First-principles data

Within r²SCAN, Hf₃Ir₂RhAl₃ (10-10) [P-62m] (6.2 Å slab) is found to have an average nearest-neighbor distance of 2.569 Å, a film thickness t from the outermost nuclear positions of 4.619 Å and a minimum interatomic distance of 2.467 Å. A (10-10)-oriented slab of Sc₃RhCu₂ (thickness ≈ 8 Å, indexed as {211} in the underlying cubic cell) was studied in r²SCAN, where its density of states within about 0.2 eV of the Fermi energy equals 0.787 states/eV per atom. MgRhZn (001) [I4/mmm] (6.8 Å slab) was studied in r²SCAN-L, where its work function Φ equals 3.86 eV. Bi substituting for Zr (site 1 of 2) in Zr4SnS8 [R-3m] (1 in 8) was studied in rev-vdW-DF2 (remark: doubtful: it includes the strain energy of another functional's geometry), where its substitution energy equals 4.12 eV. Within PBEsol, WAl₂ [Fmmm] is found to have a theoretical bandgap energy of 0.00 eV. A neutral missing Zn atom (site 4 of 4) in LaAg₄Zn₈ [C2/m] (periodic cell with 26 atoms) was studied in PBEsol, where its density of states within about 0.4 eV of the Fermi energy equals 0.418 states/eV per atom. A neutral Ni-on-Y antisite in Y2Ir3NiAl4 [P-4m2] (30-atom cell, from the pure elements) was studied in PBEsol (remark: doubtful: it relaxed to a cell whose proportions differ from the given one's by over 8%), where its ΔEf equals 3.63 eV. Within DD-r²SCANH, TlAlI₄ [P2₁/c] is found to have a theoretical widest band gap in the vicinity of the Fermi level of 5.489 eV and a theoretical E_LUMO − E_HOMO of 5.489 eV. Within r²SCAN+rVV10, stannite Cu₂HgGeTe₄ (100) (15.3 Å slab) is found to have an E_vac − E_VBM of 4.80 eV. A P substitutional on N in Zr₄AlN₂ [Cmcm] (12.5% P doping) was studied in HISS, where its density of states within about 0.4 eV of the Fermi energy equals 0.316 states/eV per atom. Within PET-OMAD-S (machine-learned potential), ZrNbSb [I4/mmm] is found to have a Hill-averaged shear modulus GH of 33.84 GPa, a Young's modulus E in the Hill approximation of 93.36 GPa, a c11 of 142.1 GPa, a c12 of 130.8 GPa, a c13 of 99.25 GPa and a c33 of 227.8 GPa. Within HSE12, KGdTe₂ [R-3m] is found to have a theoretical bandgap energy of 1.86 eV. Within HSE06, Rb₂ReBr₆ [Fm-3m] (remark: not the ground state) is found to have a volume per atom of 34.4 A^3/atom. Within PBEsol, ordered AlIn₁.₅Ga₀.₅NAs₂ [Cm] is found to have a density of states within about 0.4 eV of the Fermi energy of 0.228 states/eV per atom. ZrV7C4S4 [P-3m1] (middle pair) was studied in LDA, where its density of states within about 0.4 eV of the Fermi energy equals 0.698 states/eV per atom. Within PBEsol, SrSnS3 [R-3] is found to have a me* of 0.28 m_e. Within MACE-MPA-0 (machine-learned potential), Cd3Zn2HgO6 [C2/m] is found to have an enthalpy of formation of -1.05 eV/atom. A Mn substitutional on Al in ScAlO₃ perovskite (1 of 8 replaced) was studied in HSE06, where its substitution energy equals 3.61 eV. TiCoAgAl (110) [P4mm] (4.0 Å slab) was studied in HSE06 (remark: doubtful), where its density of states within about 0.2 eV of the Fermi energy equals 0.645 states/eV per atom. In substituting for Zr in β-ZrSi [Cmcm] (1 in 12) was studied in HSE06, where its substitution energy equals 4.32 eV. Sb substituting for Bi in BaInBi4 [F-43m] (6.25% Sb) was studied in HSE06, where its density of states within about 0.4 eV of the Fermi energy equals 0.417 states/eV per atom. TiPd (110) [P4/mmm] (21.7 Å slab) was studied in r²SCAN, where its density of states within about 0.2 eV of the Fermi energy equals 1.265 states/eV per atom. Neutral antisite Sb on the Ta sublattice in Ta₆GaSb [Pm-3] (periodic cell with 32 atoms) was studied in OFR2, where its density of states within about 0.4 eV of the Fermi energy equals 0.752 states/eV per atom. Within HSE06, Ba₂AuN (11-20) [R3m] (7.9 Å slab) is found to have a surface energy γ of 0.27 J m-2. Within HSE06, VW (001) [P4/nmm] (12.2 Å slab) is found to have a theoretical bandgap energy of 0.00 eV. A neutral missing Ge atom in half-Heusler NbIrGe [F-43m] (periodic cell with 48 atoms) was studied in rev-vdW-DF2 (remark: doubtful: the moment doesn't fit the electron count, so bands are partly filled on this k-mesh), where its total spin magnetic moment of the cell equals 1.469 μ_B and its largest local spin magnetic moment μ_spin equals 0.107 μ_B. MnPt5 [Cmmm] was studied in PBEsol, where its volume per atom equals 14.7 A^3/atom. Within PBEsol, RuCoCu₂Al₅ (010) [Imm2] (6.2 Å slab) is found to have a work function Φ of 4.26 eV. CdIn2SiAs4 [I-42m] was studied in PET-OMat-S (machine-learned potential), where its bulk elastic modulus equals 53 GPa. Ba₄PbTe₅ [I4/mmm] was studied in PET-MAD-S 1.6 (machine-learned potential), where its volume per atom equals 41.9 A^3/atom. Within r²SCAN+SOC, neutral antisite Ge on the Sn sublattice in ordered HfSn₀.₅Ge₀.₅O₄ [Cmm2] (pure-element reservoirs, 48-atom supercell) (remark: doubtful: it includes the strain energy of another functional's geometry) is found to have a ΔEf of 0.61 eV. Within r²SCAN+SOC, CuTiGe (100) [I4/mmm] (10.8 Å slab) is found to have a density of states within about 0.2 eV of the Fermi energy of 0.550 states/eV per atom.